First-principles data

| Formula | Case | Method | Remark | Result |
|---|---|---|---|---|
| reconstructed clean m-HfO2(001) surface, subsequently with O exchanged for 2 Br (2.8 per nm²) | recoil ejection of Br from the surface, momentum imparted along the outward normal to the topmost atom, Br, held to the surface by 1 Br-Hf bond, 1.06 nm² surface cell at 0 K | DFT-r2SCAN | not checked against measurements | E_removal (neutral Br to infinite separation, unrelaxed) 5.02 eV |
| bare RuO2(110) slab | recoil ejection of O from the surface, outermost O atom with 2 O-Ru bonds to the surface, recoil along the outward surface normal, 1.18 nm² cell, 0 K | DFT-r2SCAN | not checked against measurements; r2SCAN probably overstates the slab's magnetism | E_removal (neutral O to infinite separation, unrelaxed) 5.61 eV |
| Si(111) with an on-top H monolayer (one per top Si) plus an additional 2.6 HF per nm² | recoil ejection of Si2HF3 from the surface, whole Si2HF3 group kicked along the outward surface normal, 2 Si–Si bonds to the surface, group's Si atom 2.96 Å below the topmost atom, 1.15 nm² cell, 0 K | RPBE on r2SCAN geometries | the same calculation in r2SCAN missed its lab check on differences between elements' cohesive energies | single-point removal energy of neutral Si2HF3 with no geometry optimization 4.09 eV |
| initially bare amorphous InGaZnO4, then modified (O replaced by 2 F: 0.9 per nm²) | recoil ejection of InF from the surface, kick along the outward normal to the group InF as a whole with ligands that it shared with its neighbours, which has 3 In-O and 1 F-Ga bonds to the surface and whose In lies 1.10 Å below the highest atom, 1.16 nm² cell at 0 K | r2SCAN+rVV10 on r2SCAN geometries | not checked against measurements; a learned potential made the glass | single-point removal energy of neutral InF with no geometry optimization 7.57 eV |
| bare GaSb(110) slab | recoil ejection of Sb from the surface, outermost Sb atom with 3 Sb-Ga bonds to the surface, recoil along the outward surface normal, 1.58 nm² cell, 0 K | DFT-r2SCAN | not checked against measurements | E_removal (neutral Sb to infinite separation, unrelaxed) 5.14 eV |
| bare (0001) face of Co | recoil ejection of Co from the surface, kick polar angle 25° measured from the outward normal, azimuth drawn at random among open directions, outermost Co having 9 Co–Co bonds to the surface, cell of 0.63 nm² at 0 K | RPBE on r2SCAN geometries | the same calculation in r2SCAN missed its lab check on differences between elements' cohesive energies | E_removal (neutral Co to infinite separation, unrelaxed) 5.46 eV |
| (110)-oriented molybdenum with 4.8 × 10¹⁴ fluorine atoms/cm² added to its bare surface | recoil ejection of Mo from the surface, outward normal recoil of Mo (10 Mo-Mo, 2 Mo-F surface bonds, depth 1.37 Å below the top atom), cell area 0.84 nm², 0 K | r2SCAN+rVV10 on r2SCAN geometries | the same calculation in r2SCAN missed its lab check on differences between elements' cohesive energies | E_removal (neutral Mo to infinite separation, unrelaxed) 7.47 eV |
| reconstructed bare monoclinic ZrO2(001) | recoil ejection of O from the surface, outermost O atom with 2 O-Zr bonds to the surface, recoil along the outward surface normal, 1.07 nm² cell, 0 K | HSE06 on r2SCAN geometries | not checked against measurements | E_removal (neutral O to infinite separation, unrelaxed) 9.13 eV |
| initially bare cubic TaN(100), then modified (added F: 7.8 per nm²) | recoil ejection of F from the surface, momentum imparted along the outward normal to the topmost atom, F, held to the surface by 1 F-Ta bond, 0.77 nm² surface cell at 0 K | PBEsol on r2SCAN geometries | not checked against measurements | E_removal (neutral F to infinite separation, unrelaxed) 6.11 eV |
| amorphous Si2N2O surface with 1.7 nm⁻² NH2, 3.4 nm⁻² OH and 3.4 nm⁻² NH | recoil ejection of O from the surface, O atom 2.79 Å below the topmost atom, with 2 O-Si bonds to the surface, recoil along the outward surface normal, 1.18 nm² cell, 0 K | r2SCAN+rVV10 on r2SCAN geometries | not checked against measurements; a learned potential made the glass | E_removal (neutral O to infinite separation, unrelaxed) 9.60 eV |
| MoS2 monolayer | recoil ejection of Mo from the surface, Mo atom 1.56 Å below the topmost atom, with 6 Mo-S bonds to the surface, recoil along the outward surface normal, 1.40 nm² cell, 0 K | r2SCAN+rVV10 on r2SCAN geometries | not checked against measurements | E_removal (neutral Mo to infinite separation, unrelaxed) 14.03 eV |
| (111)-oriented copper with 6.1 × 10¹⁴ bromine atoms/cm² added to its bare surface | recoil ejection of CuBr from the surface, kick along the outward normal to the group CuBr as a whole with ligands that it shared with its neighbours, which has 9 Cu-Cu and 2 Br-Cu bonds to the surface and whose Cu lies 2.03 Å below the highest atom, 0.66 nm² cell at 0 K | PBEsol on r2SCAN geometries | the same calculation in r2SCAN missed its lab check on differences between elements' cohesive energies | single-point removal energy of neutral CuBr with no geometry optimization 4.97 eV |
| bare GaAs(110) slab | recoil ejection of As from the surface, 50° off-normal (outward) kick at a random open azimuth on the outermost As atom, 3-fold As-Ga bonded to the surface, 1.35 nm² surface cell at 0 K | DFT-r2SCAN | not checked against measurements | E_removal (neutral As to infinite separation, unrelaxed) 5.75 eV |
| TiN(111), with a full layer of F in the places of the next N | recoil ejection of F from the surface, kick along the outward normal to the F atom, which has 3 F-Ti bonds to the surface and lies 0.02 Å below the highest atom, 0.93 nm² cell at 0 K | r2SCAN+rVV10 on r2SCAN geometries | not checked against measurements | E_removal (neutral F to infinite separation, unrelaxed) 6.52 eV |
| bare tetragonal SrTiO3(001), SrO-ended | recoil ejection of O from the surface, kick along the outward normal to the O atom, which has 1 O-Ti and 4 O-Sr bonds to the surface and is outermost, 1.21 nm² cell at 0 K | PBEsol on r2SCAN geometries | not checked against measurements | E_removal (neutral O to infinite separation, unrelaxed) 8.88 eV |
| α-quartz SiO2(0001) with 9.7 geminal silanols per nm², then OH replaced by Cl at 9.7 per nm² | recoil ejection of SiCl3 from the surface, outward momentum normal to the surface imparted to the entire SiCl3 moiety, attached via 1 Si–O bond with its Si lying 1.94 Å beneath the topmost atom, 1.44 nm² simulation cell, 0 K | HSE06 on r2SCAN geometries | not checked against measurements | single-point removal energy of neutral SiCl3 with no geometry optimization 5.01 eV |